Computed values

ZnBr2 (Ibam, orthorhombic), temperature: 300 by Boltzmann equation in r2SCAN+rVV10 -> mean phonon thermal conductivity κ_ph at 300 K calculated using r2SCAN with van der Waals corrections 1.08 W/m-K, mean ratio of phonon line width to phonon frequency at 300 K (DFT-BTE, r2SCAN) 5.57 %, coherence fraction κ_C/(κ_P + κ_C) at 300 K from r2SCAN BTE calculations 10.69 %
Mg4SiN4 (Cmcm, orthorhombic) by DFT (r2SCAN) -> largest principal effective mass of holes 7.20 m_e, energy separation to the next band at the valence band maximum 0.17 eV, minimum energy spacing between the highest and second-highest valence bands near the band edge 0.12 eV, energy separation between the VBM and the opposite-spin valence band edge 0.00 eV
WMn3B4 (Amm2) by DFT (r2SCAN) -> ΔE_f -0.43 eV per atom
Sc3Zr2N4 (R-3m, rhombohedral), (10-14)-oriented surface by DFT (r2SCAN) -> surface energy per unit area 1.88 J m-2
K8LiTe (P-3m1, trigonal) by DFT (r2SCAN) -> theoretical density 1.17 g cm⁻³, energy above the convex hull of competing phases 22 meV per atom, cohesive energy 1.42 eV per atom, electronic DOS g(E_F) 0.54 per eV per atom
RbAu (Fm-3m, cubic) by an independent-particle absorption spectrum (r2SCAN, shifted to HSE06's gap) -> calculated blueshift of the optical absorption onset from the electronic band gap 0.00 eV, refractive-index anisotropy at 589 nm 0.000, index of refraction at 589 nm 2.36
Mg7Se4S3 (R-3, rhombohedral), temperature: 300 by Boltzmann equation in PET-MAD, on a structure that the potential relaxed and DFT didn't -> direction-averaged lattice thermal conductivity at 300 K from the phonon BTE with a machine-learning interatomic potential 3.00 W/m-K, largest principal value of the lattice thermal conductivity tensor at 300 K (machine learning interatomic potential, phonon BTE) 3.11 W/m-K, smallest eigenvalue of κ_lat (ML potential, phonon BTE, T = 300 K) 2.95 W/m-K, lattice thermal conductivity anisotropy ratio κ_max/κ_min at 300 K (BTE, machine-learned potential) 1.05, isotopically pure mean κ_L at 300 K (MLIP, BTE) 3.03 W/m-K, mean relative phonon linewidth at 300 K (BTE, machine-learning potential) 3.07 %
SrGe2 (I41/amd, tetragonal), (112)-oriented surface by DFT (r2SCAN) -> WF 3.57 eV
Sc2CuN (P4/nmm, tetragonal) by DFT (r2SCAN) -> incompressibility 138 GPa
CaSc2Se4 (P2/m, monoclinic) by r2SCAN+rVV10 -> shear modulus μ 35 GPa, Young's modulus 86 GPa
YWB4 (P6/mmm) by DFT (r2SCAN) -> mean atomic volume 10.0 A^3/atom
YAlSi (P63/mmc, hexagonal) by r2SCAN, with independent particles -> extinction coefficient k of the film at 365 nm 2.36, real part of the film's complex refractive index at 365 nm 2.81
Hf3Rh2Pd5Ag10 (P4/mmm, tetragonal) by phonons alone in r2SCAN, at 300 K -> electron mean free path λ at 300 K (r2SCAN) 17.4 nm
ordered Ta0.5Nb0.5Po2Te (Amm2, orthorhombic), spin-orbit: if heavy by Eliashberg theory (on r2SCAN's linear response, with PBEsol's spin-orbit correction) -> ξ_0 (clean limit, r2SCAN + any SOC correction) 289 nm, λ × mean-squared phonon energy 82 meV²
Mg2ZnGa (I4/mcm) by DFT (r2SCAN) -> mean atomic volume 18.3 A^3/atom
ordered Mg0.5Zn0.5S (P-4m2, tetragonal), temperature: 300 by r2SCAN+rVV10 -> max. principal κ_L (300 K, BTE, r2SCAN) 19.21 W/m-K, average lattice thermal conductivity κ_L at 300 K without isotope scattering (Boltzmann transport equation, r2SCAN) 18.87 W/m-K, four-phonon contribution to the total scattering rate of heat-carrying phonons at 300 K (BTE, r2SCAN) 10.0 %, phonon mean-free-path at a normalised accumulated thermal conductivity of 0.5 at 300 K (Peierls–Boltzmann equation, r²SCAN) 105.3 nm, phononic thermal conductivity κ_ph parallel to the crystallographic a axis at 300 K from the BTE at the r2SCAN level 19.21 W/m-K, lattice thermal conductivity along the b axis at 300 K (BTE, r2SCAN) 19.21 W/m-K